DFT results

Within r2SCAN meta-GGA, a sheet of WTe2 (two layers, turned 180°, Te over W) is found to have a VBM depth below vacuum of 4.77 eV. A sheet of BiSbSeTe2 was studied in r2SCAN+rVV10 (remark: doubtful), where its VBM depth below vacuum equals 5.28 eV. A sheet of LuTlPI (two layers, turned 180°, Tl over I) was studied in vdW-DF-cx (remark: doubtful), where its VBM depth below vacuum equals 5.32 eV. A sheet of WSSe was studied in HSE06 hybrid DFT (remark: doubtful), where its VBM depth below vacuum equals 6.18 eV. A sheet of InSe (two layers, parallel, Se over In) was studied in r2SCAN+rVV10, where its VBM depth below vacuum equals 5.92 eV. A 2D sheet of WS2 (two monolayers stacked with a 180° twist, sulfur over hollow sites) was studied in HSE06@PBE, where its VBM depth below vacuum equals 5.49 eV. Within PBE+D3(BJ), a 2D sheet of Sb2SSeTe (parallel bilayer, Te-on-Se stacking) (remark: doubtful) is found to have a VBM depth below vacuum of 5.83 eV. Within DFT-LDA, a 2D sheet of BiSbSe3 (parallel-stacked bilayer, Se on top of Se) is found to have a VBM depth below vacuum of 5.71 eV. Within HSE06 hybrid DFT, a 2D sheet of PtSe2 (bilayer, parallel stacking, Se above subsurface Se) is found to have a VBM depth below vacuum of 5.17 eV. A sheet of CoCl2 was studied in HSE06 hybrid DFT, where its VBM depth below vacuum equals 7.96 eV. Within HSE06 hybrid DFT, a sheet of MoSeTe (two layers, turned 180°, Se over Mo) (remark: doubtful) is found to have a VBM depth below vacuum of 4.49 eV. Within rSCAN, a 2D sheet of GaS (bilayer, 180° twist, S on top of S) is found to have a VBM depth below vacuum of 6.40 eV. A sheet of SnS2 (two layers, turned 180°, S over a deeper S) was studied in PBE+D3(BJ), where its VBM depth below vacuum equals 6.72 eV. Within HSE06 hybrid DFT, a 2D sheet of PtSSe (bilayer, one layer rotated by 180°, S directly above Pt) (remark: doubtful) is found to have a VBM depth below vacuum of 5.30 eV. Within DFT-LDA, a sheet of Bi2Se3 (two layers, parallel, Se over Bi) is found to have a VBM depth below vacuum of 5.70 eV. A 2D sheet of GaSe (bilayer, 180° twist, Se on top of Se) was studied in DFT-LDA, where its VBM depth below vacuum equals 5.77 eV. Within rev-vdW-DF2, a 2D sheet of Si3H is found to have a VBM depth below vacuum of 4.82 eV. Within rVV10, a 2D sheet of Bi2Te2S (bilayer, 180° twist, Te on top of Te) is found to have a VBM depth below vacuum of 5.37 eV. A 2D sheet of GeSe was studied in HSE06@PBE (remark: doubtful), where its VBM depth below vacuum equals 6.50 eV. A sheet of Ga2SeS (two layers, turned 180°, Se over Ga) was studied in r2SCAN meta-GGA (remark: doubtful), where its VBM depth below vacuum equals 6.19 eV. A sheet of InGaSe2 (two layers, turned 180°, Se over Ga) was studied in PBE+D3 (remark: doubtful), where its VBM depth below vacuum equals 5.37 eV. Within r2SCAN meta-GGA, a 2D sheet of Bi2Se2Te (bilayer, one layer rotated by 180°, Se directly above Te) is found to have a VBM depth below vacuum of 5.84 eV. A 2D sheet of CoBr2 (parallel-stacked bilayer, Br on top of Br) was studied in HSEsol (remark: doubtful: the run may have ended in a false, metastable or unconverged electronic or spin state), where its VBM depth below vacuum equals 7.29 eV. A 2D sheet of In2SeS (bilayer, parallel stacking, Se above a hollow site) was studied in PBE+D3(BJ) (remark: doubtful), where its VBM depth below vacuum equals 6.05 eV. Within optB88-vdW, a sheet of MoS2 (two layers, turned 180°, S over Mo) is found to have a VBM depth below vacuum of 5.68 eV.